DFT results

With PBEsol, we obtain for a (101)-oriented tetragonal Cu$_{4}$As surface (I4/m, tetragonal) (9.3 Å film) a work function of 4.4 eV.
With HSE06, we obtain for the (11-20) surface of LiYbPb (P-6m2) (9.7 Å film) a work function of 3.6 eV.
Calculations on orthorhombic Mg$_{3}$Zn$_{9}$Al$_{2}$ (Immm, orthorhombic) with HSE12s yield a density of states within about 0.4 eV of the Fermi level of 0.261 states/eV per atom.
Calculations on a (101)-oriented tetragonal BaBiS$_{2}$F surface (P4/nmm, tetragonal) (11.8 Å film) with HISS yield an ionization energy of 4.9 eV.
Calculations on a (110)-oriented tetragonal Hf$_{3}$Co$_{2}$Cu surface (P4/mmm, tetragonal) (4.4 Å film) with PBEsol yield a density of states within about 0.2 eV of the Fermi level of 0.904 states/eV per atom.
With vdW-DF3-opt2, we obtain for the (110) surface of Zn2ZrF8 (C2/m) (11.2 Å film) (remark: doubtful: it includes the strain energy of another functional's geometry) a surface energy of 0.8 J/m2.
Calculations on germanium substituting for arsenic (site 1 of 3) in rhombohedral Al$_{5}$As$_{3}$Sb$_{2}$ (R3m, rhombohedral) (1 in 21) with SOGGA (remark: doubtful: it includes the strain energy of another functional's geometry) yield a substitution energy of 1.1 eV.
With PET-OMat-S (machine-learned potential), we obtain for a neutral missing strontium atom in hexagonal SrNi$_{3}$Si$_{2}$ (P6$_{3}$/mmc, hexagonal) (36-atom cell, from the pure elements) a formation energy of 2.8 eV.
With PBEsol, we obtain for the (0001) surface of Na2Li2PbSb2 (R-3m) (8.4 Å film) an electron affinity of 2.0 eV.
Calculations on ZrAuIn (P63mc) with PBEsol yield an elastic constant C33 of 128.7 GPa, an elastic constant C44 of 59.40 GPa, a Poisson's ratio (Hill average) of 0.294, a longitudinal speed of sound in a polycrystal of 4.115 km/s, a transverse speed of sound in a polycrystal of 2.224 km/s and an elastic Debye temperature of 270.5 K.
With PET-OMat-S (machine-learned potential), we obtain for silver substituting for magnesium in hexagonal Ca$_{5}$Mg (P-6m2, hexagonal) (1 in 4) a substitution energy of -0.9 eV.
With GW (G0W0@r2SCAN), we obtain for a neutral Ge-on-Pb antisite in Li2PbGeS3Se (Cm) (32-atom cell) a calculated widest gap near the Fermi level of 2.776 eV and a calculated gap between filled and empty levels of 2.776 eV.